Computed values

Th5Sb3 [P6_3/mcm], at 4 GPa / r²SCAN / density of states within about 0.4 eV of the Fermi level: 1.004 states/eV per atom
HfVSSe3 [P3m1], spins alternating (10-10) planes / vdW-DF-cx / density of states within about 0.4 eV of the Fermi level: 0.508 states/eV per atom / largest spin moment on one atom: 0.999 μB
Mo2Ti2S3Se5 [P3m1] / GGA-PBEsol / density of states within about 0.4 eV of the Fermi level: 0.271 states/eV per atom
Ni2FeO4 [Fd-3m], +1.6% biaxial strain in the (001) plane / GGA-PBEsol (remark: doubtful) / density of states within about 0.4 eV of the Fermi level: 0.820 states/eV per atom
V3HfSe8 [P1], on the lattice of HfZr3Se8 / GGA-PBE / density of states within about 0.4 eV of the Fermi level: 0.566 states/eV per atom / spin polarisation near the Fermi level: 73.54 % / largest spin moment on one atom: 1.932 μB
C14 Os2Y, -4.5% biaxial strain in the (0001) plane / TPSS / density of states within about 0.4 eV of the Fermi level: 0.695 states/eV per atom
Ti3YLa2O9 [P4/mmm] / r2SCAN+rVV10 / density of states within about 0.4 eV of the Fermi level: 0.395 states/eV per atom
NbTiHf2N4 [Imma], Imma order with 46% unlike pairs / GGA-PBE / density of states within about 0.4 eV of the Fermi level: 0.377 states/eV per atom / energy relative to the P2/m order: 0.489 meV/atom
Zr6BSnSi [P-6] / LDA / density of states within about 0.4 eV of the Fermi level: 0.756 states/eV per atom
Hf4AuAgAl6 [C2/m] / GGA-PBE (remark: doubtful: the average over energy may be far from the value at the Fermi level itself, and can even change the other way) / density of states within about 0.4 eV of the Fermi level: 0.647 states/eV per atom
Al10CoTa [R-3] / GGA-PBEsol / density of states within about 0.4 eV of the Fermi level: 0.355 states/eV per atom
Fe3C [Pnma], +0.75% biaxial strain in the (100) plane / GGA-PBEsol (remark: doubtful) / density of states within about 0.4 eV of the Fermi level: 0.879 states/eV per atom / mean in-plane stress, positive in tension: 3.120 GPa
Mn2GaAl [Pmmm], spins alternating (001) planes / RPBE / density of states within about 0.4 eV of the Fermi level: 0.885 states/eV per atom / largest spin moment on one atom: 2.726 μB / energy relative to the ferromagnetic start: 190.4 meV per Mn atom
Hf3ZrTi2N6 [Pm], +0.75% biaxial strain in the (001) plane / RPBE / density of states within about 0.4 eV of the Fermi level: 0.371 states/eV per atom
Ni8GeSi3 [Pm] / GGA-PBE / density of states within about 0.4 eV of the Fermi level: 0.434 states/eV per atom
CrN [I4/mmm] / LDA (remark: doubtful) / density of states within about 0.4 eV of the Fermi level: 0.793 states/eV per atom
SrScCu10 [P6/mmm] / r²SCAN / density of states within about 0.4 eV of the Fermi level: 0.467 states/eV per atom
Mo3RuSi8 [Cmmm], -1% uniaxial strain along [010] / GGA-PBE / density of states within about 0.4 eV of the Fermi level: 0.323 states/eV per atom
pyrite-type CuS2, started as Pa-3 / PBE+D3(BJ) / density of states within about 0.4 eV of the Fermi level: 0.472 states/eV per atom
VWO4 [Cmmm], no spin / r²SCAN / density of states within about 0.4 eV of the Fermi level: 0.609 states/eV per atom
W2NbTaS8 [P1], -3% biaxial strain in the (100) plane, other dimensions held / r2SCAN+D3(BJ) (remark: doubtful: the average over energy may be far from the value at the Fermi level itself, and can even change the other way) / density of states within about 0.4 eV of the Fermi level: 0.400 states/eV per atom
Mn2PCl [Cm] / r²SCAN / density of states within about 0.4 eV of the Fermi level: 0.412 states/eV per atom / largest spin moment on one atom: 3.576 μB
Nb2TiVSe8 [C2/m], +1.5% biaxial strain in the (001) plane / AM05 / density of states within about 0.4 eV of the Fermi level: 0.616 states/eV per atom / spin polarisation near the Fermi level: 26.61 % / largest spin moment on one atom: 1.278 μB
Al10WNb [P312] / GGA-PBE (remark: doubtful) / density of states within about 0.4 eV of the Fermi level: 0.298 states/eV per atom